Relaxed structures from a DFT study of interstitial Na at the inversion domain boundary of the type IDB* on (10-10) in InN (P63mc)

They can include metastable forms and reference structures, such as a clean host or a free molecule. Learned potentials proposed many of the starting structures, and made any amorphous part.

A guest at one site (In144N144Na, charge +1), relaxed in r2SCAN:
289
Lattice="10.6427 0 0 0 11.4441 0 0 0 36.9844" pbc="T T T"
In 0.001 0.024 0.94
In 3.561 0.021 0.938
In 7.084 0.021 0.938
In 0.001 5.744 0.95
In 3.551 5.744 0.949
In 7.093 5.744 0.949
N 0.001 3.574 0.955
N 3.555 3.575 0.952
N 7.09 3.575 0.952
N 0.001 9.299 0.954
N 3.55 9.296 0.953
N 7.095 9.295 0.953
N 1.784 0.716 1.953
N 5.322 0.709 1.995
N 8.86 0.716 1.953
In 1.78 2.886 1.958
In 5.322 2.88 1.973
In 8.864 2.886 1.958
N 1.776 6.435 1.978
N 5.322 6.433 1.987
N 8.869 6.435 1.978
In 1.775 8.603 1.961
In 5.322 8.603 1.964
In 8.87 8.603 1.961
In 1.808 0.014 3.977
In 5.322 0.024 4.044
In 8.837 0.014 3.977
N 1.792 3.585 4.013
N 5.322 3.564 4.035
N 8.853 3.585 4.013
In 5.322 5.735 4.026
In 1.783 5.754 4.02
In 8.862 5.754 4.02
N 1.776 9.29 4.024
N 5.322 9.298 4.017
N 8.868 9.29 4.024
N 0.001 0.757 4.91
In 0.001 2.925 4.987
In 3.547 2.868 5.039
In 7.098 2.868 5.039
In 0.001 8.597 5.031
In 3.558 8.594 5.023
In 7.086 8.594 5.023
N 3.538 0.699 5.078
N 7.107 0.699 5.078
N 0.001 6.426 5.061
N 3.552 6.426 5.065
N 7.093 6.426 5.065
In 0.001 0.129 6.9
In 3.525 0.018 7.14
In 7.119 0.018 7.14
N 0.001 3.539 7.076
N 3.543 3.549 7.102
N 7.101 3.549 7.102
In 0.001 5.704 7.1
In 3.562 5.712 7.108
In 7.082 5.712 7.108
N 0.001 9.34 7.092
N 3.561 9.296 7.079
N 7.083 9.296 7.079
In 1.814 8.534 8.012
In 8.83 8.534 8.011
N 5.322 0.678 8.121
In 1.768 2.878 8.097
In 5.322 2.887 8.101
In 8.876 2.878 8.097
N 1.775 6.368 8.111
N 5.322 6.411 8.112
N 8.869 6.368 8.111
In 5.322 8.62 8.092
N 1.711 0.648 8.151
N 8.933 0.648 8.151
Na 0.001 10.374 9.188
N 1.71 8.66 10.224
N 8.933 8.66 10.224
In 5.321 0.688 10.284
N 1.774 2.939 10.264
N 5.321 2.897 10.263
N 8.869 2.939 10.264
In 1.767 6.43 10.278
In 5.321 6.421 10.274
In 8.875 6.429 10.278
N 5.321 8.63 10.255
In 1.813 0.773 10.363
In 8.83 0.773 10.363
In 3.525 9.289 11.235
In 7.118 9.289 11.235
N 3.56 0.011 11.296
N 7.083 0.011 11.296
In 0 3.603 11.276
In 3.561 3.595 11.267
In 7.082 3.595 11.267
N 0 5.768 11.299
N 3.543 5.758 11.273
N 7.1 5.758 11.273
N 0 11.411 11.282
In 0 9.178 11.476
In 0 0.707 13.344
N 0 2.878 13.313
N 3.55 2.878 13.31
N 7.091 2.878 13.31
In 3.546 6.437 13.336
In 7.096 6.437 13.336
N 3.536 8.606 13.297
N 7.105 8.606 13.297
In 3.557 0.71 13.353
In 7.085 0.71 13.353
In 0 6.38 13.388
N 0 8.548 13.464
In 5.321 3.567 14.35
N 5.321 5.739 14.34
In 5.321 9.279 14.332
N 1.775 0.013 14.351
N 5.321 0.004 14.357
N 8.867 0.013 14.351
In 1.781 3.548 14.355
In 8.861 3.548 14.355
N 1.791 5.718 14.361
N 8.851 5.718 14.361
In 1.806 9.289 14.398
In 8.836 9.289 14.398
In 1.773 0.696 16.414
In 5.321 0.696 16.411
In 8.868 0.696 16.414
N 1.774 2.864 16.396
N 5.321 2.867 16.388
N 8.867 2.864 16.396
In 1.779 6.413 16.417
In 5.321 6.419 16.402
In 8.863 6.413 16.417
N 1.783 8.583 16.422
N 5.321 8.59 16.379
N 8.859 8.583 16.422
N 3.548 0.002 17.422
N 7.093 0.002 17.422
In -0.001 3.554 17.426
In 3.55 3.553 17.426
In 7.092 3.553 17.426
N -0.001 5.723 17.42
N 3.553 5.723 17.422
N 7.088 5.723 17.422
In -0.001 9.273 17.436
In 3.559 9.277 17.437
In 7.082 9.277 17.437
N -0.001 11.443 17.42
In -0.001 0.689 19.477
In 3.547 0.69 19.478
In 7.094 0.69 19.478
N -0.001 2.859 19.465
N 3.548 2.86 19.465
N 7.094 2.86 19.466
In -0.001 6.411 19.477
In 3.549 6.411 19.478
In 7.092 6.411 19.478
N -0.001 8.58 19.473
N 3.551 8.581 19.473
N 7.09 8.581 19.473
In 5.321 3.55 20.495
In 1.773 3.55 20.493
In 8.868 3.55 20.493
N 1.774 5.72 20.488
N 5.321 5.718 20.493
N 8.867 5.72 20.488
In 1.774 9.272 20.496
In 5.321 9.273 20.504
In 8.867 9.272 20.496
N 1.773 11.441 20.489
N 5.321 11.443 20.491
N 8.868 11.441 20.489
In 1.773 0.687 22.543
In 5.321 0.688 22.545
In 8.868 0.687 22.543
N 1.773 2.857 22.535
N 5.321 2.857 22.537
N 8.868 2.857 22.535
In 1.773 6.409 22.543
In 5.321 6.408 22.546
In 8.868 6.409 22.543
N 1.774 8.579 22.538
N 5.321 8.579 22.543
N 8.868 8.579 22.538
In -0.001 3.553 23.553
In 3.546 3.553 23.554
In 7.095 3.553 23.554
N -0.001 5.72 23.556
N 3.546 5.72 23.558
N 7.095 5.719 23.558
In -0.001 9.275 23.555
In 3.546 9.276 23.558
In 7.095 9.276 23.558
N -0.001 11.442 23.557
N 3.547 11.442 23.558
N 7.095 11.442 23.558
In 0 0.687 25.614
In 3.547 0.687 25.615
In 7.095 0.687 25.615
N 0 2.851 25.599
N 3.547 2.851 25.6
N 7.095 2.851 25.6
In 0 6.409 25.614
In 3.547 6.409 25.616
In 7.095 6.409 25.616
N 0 8.573 25.6
N 3.547 8.572 25.602
N 7.095 8.572 25.602
N 1.773 0.011 26.6
N 5.321 0.011 26.6
N 8.869 0.011 26.6
In 1.773 3.528 26.599
In 5.321 3.528 26.599
In 8.869 3.528 26.599
N 1.773 5.734 26.601
N 5.321 5.734 26.601
N 8.869 5.734 26.601
In 1.773 9.25 26.6
In 5.321 9.249 26.6
In 8.869 9.25 26.6
In 1.773 0.037 28.76
In 5.322 0.037 28.76
In 8.87 0.037 28.76
N 1.774 3.552 28.758
N 5.322 3.552 28.758
N 8.87 3.552 28.758
In 1.774 5.758 28.761
In 5.322 5.758 28.761
In 8.87 5.758 28.761
N 1.774 9.275 28.759
N 5.322 9.275 28.759
N 8.87 9.275 28.759
In 0 2.878 29.746
In 3.548 2.878 29.744
In 7.096 2.878 29.744
In 0 8.6 29.746
In 3.548 8.599 29.744
In 7.096 8.599 29.744
N 0 0.714 29.759
N 3.547 0.714 29.757
N 7.096 0.714 29.757
N 0 6.436 29.76
N 3.548 6.436 29.759
N 7.096 6.436 29.759
In 0.001 0.013 31.805
In 3.547 0.012 31.802
In 7.097 0.012 31.802
N 0.001 3.568 31.803
N 3.548 3.569 31.801
N 7.097 3.569 31.801
In 0.001 5.735 31.806
In 3.548 5.735 31.805
In 7.096 5.735 31.805
N 0.001 9.291 31.803
N 3.548 9.29 31.801
N 7.096 9.29 31.801
N 1.775 0.71 32.821
N 5.322 0.711 32.815
N 8.869 0.71 32.821
In 1.775 2.881 32.817
In 5.322 2.881 32.814
In 8.869 2.881 32.817
N 1.775 6.432 32.824
N 5.322 6.432 32.822
N 8.869 6.432 32.824
In 1.774 8.602 32.817
In 5.322 8.602 32.815
In 8.87 8.602 32.817
In 1.776 0.02 34.864
In 5.322 0.019 34.856
In 8.868 0.02 34.864
N 1.775 3.573 34.871
N 5.322 3.574 34.866
N 8.869 3.573 34.871
In 1.775 5.742 34.867
In 5.322 5.742 34.865
In 8.87 5.742 34.867
N 1.775 9.295 34.87
N 5.322 9.294 34.868
N 8.87 9.295 34.87
N 0.001 0.714 35.886
N 3.553 0.713 35.885
N 7.092 0.713 35.885
In 0.001 2.883 35.883
In 3.551 2.883 35.882
In 7.093 2.883 35.882
N 0.001 6.435 35.894
N 3.549 6.434 35.893
N 7.095 6.434 35.893
In 0.001 8.604 35.883
In 3.549 8.603 35.882
In 7.096 8.603 35.882

A guest at one site (In144N144Na, charge +1), relaxed in r2SCAN:
289
Lattice="10.6427 0 0 0 11.4441 0 0 0 36.9844" pbc="T T T"
In -0.001 0.015 0.946
In 3.546 0.017 0.945
In 7.096 0.017 0.945
In -0.001 5.739 0.948
In 3.543 5.74 0.946
In 7.098 5.74 0.946
N -0.001 3.57 0.956
N 3.537 3.57 0.954
N 7.105 3.57 0.954
N -0.001 9.29 0.957
N 3.544 9.291 0.956
N 7.097 9.291 0.956
In 5.321 2.877 1.941
N 1.773 0.708 1.977
N 5.321 0.707 1.974
N 8.868 0.708 1.977
In 1.766 2.878 1.975
In 8.875 2.878 1.975
N 1.771 6.426 1.984
N 5.321 6.433 1.967
N 8.87 6.426 1.984
In 1.772 8.597 1.97
In 5.321 8.601 1.963
In 8.869 8.597 1.97
In 1.775 0.014 4.011
In 5.321 0.017 4.014
In 8.867 0.014 4.011
N 1.761 3.562 4.042
N 5.321 3.577 3.99
N 8.881 3.562 4.042
In 1.771 5.734 4.023
In 5.321 5.748 4.005
In 8.871 5.734 4.023
N 1.767 9.288 4.029
N 5.321 9.295 4.021
N 8.875 9.288 4.029
N 0 0.703 5.04
In 3.561 2.868 4.991
In 7.081 2.868 4.991
N 3.549 6.441 5.032
N 7.093 6.441 5.032
In 0 8.567 5.032
In 3.548 8.606 5.029
In 7.094 8.606 5.029
N 3.547 0.704 5.05
N 7.095 0.704 5.05
In 0 2.871 5.083
N 0 6.4 5.073
N 3.629 3.625 7.027
N 7.015 3.625 7.027
In 0 11.403 7.044
In 3.541 0.015 7.097
In 7.102 0.015 7.097
In 0 5.708 7.126
In 3.567 5.791 7.081
In 7.076 5.791 7.081
N 0 9.263 7.095
N 3.546 9.296 7.094
N 7.097 9.296 7.094
N 0 3.517 7.188
N 1.77 0.719 8.115
N 5.322 0.69 8.106
N 8.873 0.719 8.115
In 5.322 2.896 8.1
In 1.94 2.988 8.055
In 8.703 2.987 8.055
N 1.781 6.391 8.11
N 5.322 6.434 8.106
N 8.862 6.391 8.11
In 1.781 8.605 8.095
In 5.322 8.637 8.106
In 8.863 8.605 8.095
Na 0 1.783 9.183
In 1.941 0.579 10.312
In 8.703 0.578 10.312
In 5.322 0.67 10.267
N 1.771 2.847 10.251
N 8.873 2.847 10.251
N 5.322 2.877 10.261
In 1.781 6.406 10.273
In 5.322 6.373 10.263
In 8.863 6.406 10.273
N 1.782 8.619 10.258
N 5.322 8.576 10.263
N 8.863 8.619 10.258
N 0.001 0.049 11.179
In 0.001 9.302 11.242
In 0.001 3.606 11.323
In 3.541 3.551 11.27
In 7.103 3.551 11.27
N 0.001 5.747 11.273
N 3.546 5.714 11.274
N 7.098 5.714 11.274
In 3.568 9.219 11.287
In 7.076 9.219 11.287
N 3.629 11.385 11.34
N 7.015 11.385 11.34
In 0.001 0.695 13.284
N 0.001 2.863 13.327
N 3.548 2.861 13.317
N 7.097 2.861 13.317
In 0.001 6.443 13.336
In 3.55 6.404 13.339
In 7.095 6.404 13.339
N 0.001 8.609 13.295
N 3.55 8.569 13.336
N 7.095 8.569 13.336
In 3.562 0.697 13.376
In 7.082 0.697 13.376
N 1.762 0.003 14.325
N 8.883 0.003 14.325
N 1.768 5.722 14.339
N 5.322 5.714 14.347
N 8.877 5.722 14.339
In 1.772 9.275 14.345
In 8.873 9.275 14.345
In 5.322 3.548 14.353
In 1.776 3.552 14.356
In 8.868 3.552 14.356
In 5.322 9.262 14.364
N 5.322 11.433 14.377
In 1.768 0.687 16.393
In 5.323 0.688 16.426
In 8.877 0.687 16.393
N 1.775 2.856 16.391
N 5.323 2.857 16.393
N 8.87 2.856 16.391
In 1.774 6.412 16.399
In 5.323 6.407 16.405
In 8.871 6.412 16.399
N 1.773 8.582 16.384
N 5.323 8.576 16.401
N 8.872 8.582 16.384
In 0.001 3.549 17.422
In 3.547 3.548 17.423
In 7.098 3.547 17.423
N 0.001 5.719 17.411
N 3.546 5.717 17.412
N 7.099 5.717 17.412
In 0.001 9.269 17.421
In 3.545 9.269 17.422
In 7.1 9.269 17.422
N 0.001 11.439 17.411
N 3.538 11.439 17.414
N 7.107 11.439 17.414
In 0.001 0.686 19.467
In 3.544 0.685 19.47
In 7.1 0.685 19.47
N 0.001 2.856 19.46
N 3.548 2.855 19.462
N 7.097 2.855 19.462
In 0.001 6.408 19.468
In 3.548 6.408 19.468
In 7.097 6.408 19.468
N 0.001 8.578 19.46
N 3.547 8.578 19.462
N 7.098 8.578 19.462
In 1.774 3.548 20.489
In 5.322 3.547 20.488
In 8.87 3.548 20.489
N 1.774 5.717 20.483
N 5.322 5.717 20.481
N 8.871 5.717 20.483
In 1.774 9.269 20.489
In 5.322 9.269 20.487
In 8.871 9.269 20.489
N 1.772 11.439 20.485
N 5.322 11.439 20.479
N 8.872 11.439 20.485
In 1.774 0.686 22.538
In 5.322 0.685 22.535
In 8.87 0.686 22.538
N 1.774 2.856 22.532
N 5.322 2.856 22.531
N 8.87 2.856 22.532
In 1.774 6.407 22.537
In 5.322 6.408 22.536
In 8.87 6.407 22.537
N 1.774 8.578 22.532
N 5.322 8.578 22.53
N 8.87 8.578 22.532
In 3.548 3.553 23.549
In 7.096 3.553 23.549
In 3.548 9.275 23.549
In 7.096 9.275 23.549
In 0.001 3.553 23.55
N 0.001 5.719 23.553
N 3.549 5.719 23.552
N 7.095 5.719 23.552
In 0.001 9.275 23.551
N 0.001 11.441 23.554
N 3.549 11.441 23.551
N 7.095 11.441 23.551
In 0 0.687 25.611
In 3.548 0.686 25.61
In 7.095 0.686 25.61
N 0 2.851 25.596
N 3.548 2.851 25.595
N 7.095 2.851 25.595
In 0 6.409 25.611
In 3.548 6.409 25.61
In 7.095 6.409 25.61
N 0 8.573 25.597
N 3.548 8.573 25.595
N 7.095 8.573 25.595
N 1.775 0.012 26.597
N 5.322 0.012 26.597
N 8.869 0.012 26.597
In 1.774 3.528 26.595
In 5.322 3.528 26.595
In 8.869 3.528 26.595
N 1.774 5.734 26.597
N 5.322 5.734 26.597
N 8.869 5.734 26.597
In 1.774 9.25 26.595
In 5.322 9.249 26.595
In 8.869 9.25 26.595
In 1.774 0.036 28.757
In 5.321 0.036 28.757
In 8.868 0.036 28.757
N 1.774 3.552 28.755
N 5.321 3.552 28.755
N 8.868 3.552 28.755
In 1.774 5.758 28.757
In 5.321 5.758 28.757
In 8.868 5.758 28.757
N 1.774 9.274 28.755
N 5.321 9.274 28.755
N 8.868 9.274 28.755
In -0.001 2.877 29.741
In 3.547 2.877 29.743
In 7.094 2.877 29.743
In -0.001 8.599 29.742
In 3.547 8.599 29.743
In 7.094 8.599 29.743
N 0 0.713 29.756
N 3.547 0.713 29.757
N 7.094 0.713 29.757
N -0.001 6.435 29.756
N 3.547 6.435 29.757
N 7.094 6.435 29.757
In -0.001 0.011 31.802
In 3.547 0.011 31.803
In 7.094 0.011 31.803
N -0.001 3.567 31.798
N 3.547 3.566 31.801
N 7.094 3.567 31.801
In -0.001 5.733 31.802
In 3.547 5.733 31.804
In 7.094 5.733 31.804
N -0.001 9.288 31.8
N 3.547 9.288 31.801
N 7.094 9.288 31.801
N 1.773 0.708 32.821
N 5.32 0.708 32.821
N 8.868 0.708 32.821
In 1.772 2.878 32.814
In 5.32 2.879 32.817
In 8.869 2.878 32.814
N 1.772 6.43 32.821
N 5.32 6.43 32.823
N 8.869 6.43 32.821
In 1.773 8.6 32.815
In 5.32 8.6 32.817
In 8.868 8.6 32.815
In 1.772 0.016 34.863
In 5.32 0.017 34.864
In 8.869 0.016 34.863
N 1.77 3.569 34.868
N 5.32 3.569 34.873
N 8.87 3.569 34.868
In 1.772 5.739 34.863
In 5.32 5.739 34.866
In 8.869 5.739 34.863
N 1.772 9.291 34.87
N 5.32 9.291 34.871
N 8.869 9.291 34.87
N -0.001 0.708 35.892
N 3.546 0.709 35.89
N 7.095 0.709 35.89
In -0.001 2.878 35.885
In 3.542 2.879 35.882
In 7.098 2.879 35.882
N -0.001 6.43 35.893
N 3.545 6.431 35.891
N 7.096 6.431 35.891
In -0.001 8.6 35.885
In 3.546 8.6 35.884
In 7.095 8.6 35.884

A guest at one site (In144N144Na, charge +1), relaxed in r2SCAN:
289
Lattice="10.6427 0 0 0 11.4441 0 0 0 36.9844" pbc="T T T"
In 3.548 0.012 0.939
In 10.632 0.012 0.939
N 7.09 3.578 0.916
In 3.544 5.735 0.947
In 7.09 5.748 0.932
In 10.636 5.735 0.947
In 7.09 0.017 0.955
N 0 3.564 0.962
N 3.537 3.564 0.962
N 3.538 9.288 0.957
N 7.09 9.296 0.955
N 10.642 9.288 0.957
In 5.333 2.87 1.922
In 8.846 2.87 1.923
N 1.769 0.699 1.962
N 5.313 0.703 1.993
N 8.867 0.704 1.993
In 1.768 2.869 1.983
N 1.768 6.407 1.988
N 5.319 6.442 1.964
N 8.86 6.442 1.964
In 1.768 8.575 1.962
In 5.316 8.611 1.968
In 8.863 8.611 1.968
In 5.301 0.011 4.041
In 8.879 0.011 4.041
N 5.406 3.618 3.959
N 8.775 3.618 3.959
In 1.768 5.714 4.028
In 5.343 5.79 4.007
In 8.836 5.79 4.007
N 1.769 9.252 4.029
N 5.308 9.285 4.034
N 8.872 9.285 4.034
In 1.769 11.4 3.965
N 1.769 3.52 4.072
In 3.695 2.964 4.949
In 10.486 2.964 4.949
In 3.544 8.568 5.048
In 10.636 8.568 5.048
N 0.011 0.729 5.081
N 3.526 0.729 5.081
N 7.09 0.691 5.063
In 7.09 2.853 5.053
N 3.547 6.395 5.053
N 7.09 6.448 5.074
N 10.632 6.395 5.053
In 7.09 8.613 5.054
Na 1.769 1.771 6.118
In 7.091 0.005 7.126
N 0.031 3.528 7.079
N 3.507 3.528 7.079
N 7.09 3.552 7.099
In 3.554 5.716 7.111
In 7.09 5.721 7.118
In 10.627 5.716 7.111
N 3.541 9.245 7.109
N 10.64 9.245 7.109
N 7.09 9.286 7.109
In 3.588 11.391 7.181
In 10.594 11.391 7.181
N 1.769 0.738 8.115
N 5.333 0.68 8.133
N 8.849 0.68 8.133
In 5.304 2.885 8.108
In 8.877 2.885 8.108
N 1.769 6.338 8.132
N 5.317 6.381 8.118
N 8.864 6.381 8.118
In 1.769 8.562 8.117
In 5.328 8.586 8.115
In 8.853 8.586 8.115
In 1.769 3.093 8.326
In 1.771 0.656 10.281
In 5.323 0.669 10.3
In 8.862 0.669 10.3
N 5.312 2.877 10.267
N 8.872 2.877 10.267
In 1.771 6.383 10.312
In 5.32 6.381 10.289
In 8.864 6.381 10.289
N 1.771 8.584 10.268
N 5.32 8.588 10.268
N 8.865 8.588 10.268
N 1.771 2.873 10.397
In 7.092 3.545 11.269
In 3.579 3.556 11.33
In 10.606 3.556 11.33
N 3.551 5.714 11.292
N 7.092 5.708 11.282
N 10.634 5.714 11.293
In 3.547 9.264 11.268
In 7.092 9.266 11.27
In 10.637 9.265 11.268
N 3.543 11.432 11.278
N 7.092 11.432 11.288
N 10.641 11.432 11.278
In 3.546 0.684 13.342
In 7.093 0.691 13.345
In 10.641 0.684 13.342
N 7.093 2.859 13.319
In 7.093 6.413 13.339
N 3.546 8.585 13.319
N 7.094 8.58 13.318
N 10.641 8.585 13.319
N 3.553 2.851 13.356
N 10.634 2.851 13.356
In 3.548 6.42 13.35
In 10.639 6.42 13.35
N 1.772 5.718 14.349
N 1.772 11.438 14.349
N 5.32 11.438 14.349
N 8.867 11.438 14.349
In 1.772 3.547 14.366
In 5.33 3.547 14.368
In 8.858 3.547 14.368
N 5.322 5.717 14.351
N 8.865 5.717 14.351
In 1.772 9.269 14.351
In 5.322 9.268 14.351
In 8.865 9.268 14.351
In 1.773 0.687 16.405
In 5.321 0.685 16.405
In 8.868 0.685 16.405
N 1.773 2.856 16.404
N 5.324 2.855 16.406
N 8.865 2.855 16.406
In 1.773 6.409 16.406
In 5.322 6.41 16.406
In 8.867 6.41 16.406
N 1.773 8.578 16.393
N 5.321 8.579 16.393
N 8.868 8.579 16.393
In 3.548 3.548 17.428
In 7.094 3.548 17.434
In 10.641 3.548 17.428
N 3.547 5.717 17.418
N 7.094 5.718 17.421
N 10.641 5.717 17.418
In -0.001 9.269 17.422
In 3.547 9.269 17.421
In 7.094 9.269 17.422
N -0.001 11.439 17.418
N 3.547 11.439 17.418
N 7.094 11.439 17.419
In 0 0.687 19.471
In 3.547 0.687 19.471
In 7.095 0.687 19.471
N -0.001 2.857 19.469
N 3.548 2.857 19.469
N 7.095 2.856 19.473
In -0.001 6.41 19.471
In 3.547 6.41 19.471
In 7.095 6.411 19.473
N 0 8.58 19.464
N 3.547 8.58 19.464
N 7.095 8.58 19.465
In 1.773 3.55 20.491
In 5.32 3.55 20.493
In 8.869 3.55 20.493
N 1.773 5.72 20.487
N 5.321 5.72 20.488
N 8.869 5.72 20.488
In 1.773 9.272 20.488
In 5.321 9.272 20.489
In 8.869 9.272 20.489
N 1.773 11.441 20.487
N 5.321 11.441 20.488
N 8.869 11.441 20.488
In 1.773 0.69 22.538
In 5.321 0.69 22.538
In 8.868 0.69 22.538
N 1.773 2.86 22.537
N 5.321 2.86 22.538
N 8.869 2.86 22.538
In 1.773 6.412 22.538
In 5.321 6.412 22.539
In 8.869 6.412 22.539
N 1.773 8.582 22.534
N 5.321 8.582 22.535
N 8.868 8.582 22.535
In 0 9.28 23.549
In 3.547 9.28 23.549
In 7.095 9.28 23.549
N 0 0.002 23.556
N 3.547 0.002 23.556
N 7.095 0.002 23.556
In 0 3.558 23.551
In 3.547 3.558 23.551
In 7.095 3.558 23.551
N 0 5.724 23.556
N 3.547 5.724 23.556
N 7.095 5.724 23.556
In 3.546 0.693 25.61
In 7.094 0.693 25.61
In 10.642 0.693 25.61
N 3.546 2.857 25.599
N 7.094 2.857 25.6
N 10.641 2.857 25.599
In 3.546 6.416 25.61
In 7.094 6.416 25.61
In 10.641 6.416 25.61
N 3.546 8.58 25.599
N 7.094 8.579 25.599
N 10.641 8.58 25.599
N 1.773 0.019 26.6
N 5.32 0.019 26.6
N 8.868 0.019 26.6
In 1.773 3.535 26.594
In 5.32 3.535 26.595
In 8.868 3.535 26.595
N 1.773 5.741 26.599
N 5.32 5.741 26.599
N 8.868 5.741 26.599
In 1.773 9.257 26.594
In 5.32 9.257 26.595
In 8.868 9.257 26.595
In 1.771 0.043 28.756
In 5.319 0.043 28.756
In 8.866 0.043 28.756
N 1.771 3.559 28.755
N 5.318 3.559 28.757
N 8.866 3.559 28.757
In 1.771 5.765 28.755
In 5.319 5.765 28.756
In 8.866 5.765 28.756
N 1.771 9.281 28.757
N 5.319 9.281 28.757
N 8.866 9.281 28.757
In 3.544 2.883 29.738
In 7.092 2.883 29.74
In 10.641 2.883 29.738
In 3.545 8.605 29.741
In 7.092 8.605 29.741
In 10.64 8.605 29.741
N 3.545 0.719 29.759
N 7.092 0.719 29.758
N 10.64 0.719 29.759
N 3.544 6.442 29.757
N 7.092 6.441 29.758
N 10.64 6.442 29.757
In 3.544 0.015 31.801
In 7.091 0.015 31.8
In 10.639 0.015 31.801
N 3.541 3.572 31.798
N 7.091 3.571 31.801
N 10.641 3.572 31.798
In 3.543 5.738 31.8
In 7.091 5.738 31.801
In 10.64 5.738 31.799
N 3.543 9.293 31.802
N 7.091 9.293 31.802
N 10.639 9.293 31.802
N 1.77 0.711 32.823
N 5.318 0.711 32.822
N 8.865 0.711 32.822
In 1.77 2.881 32.812
In 5.314 2.882 32.808
In 8.868 2.882 32.807
N 1.77 6.433 32.822
N 5.316 6.434 32.819
N 8.866 6.434 32.819
In 1.77 8.604 32.814
In 5.317 8.604 32.813
In 8.865 8.604 32.813
In 1.769 0.016 34.862
In 5.318 0.017 34.861
In 8.863 0.017 34.861
N 1.769 3.571 34.869
N 5.309 3.572 34.864
N 8.871 3.572 34.863
In 1.769 5.74 34.862
In 5.314 5.742 34.859
In 8.866 5.742 34.859
N 1.769 9.291 34.872
N 5.315 9.293 34.871
N 8.865 9.293 34.871
N 3.544 0.71 35.89
N 7.09 0.708 35.897
N 10.636 0.71 35.89
In 3.539 2.88 35.881
In 7.09 2.877 35.853
In 10.641 2.879 35.881
N 3.542 6.429 35.894
N 7.09 6.436 35.881
N 10.638 6.429 35.894
In 3.543 8.599 35.883
In 7.09 8.605 35.881
In 10.638 8.599 35.883
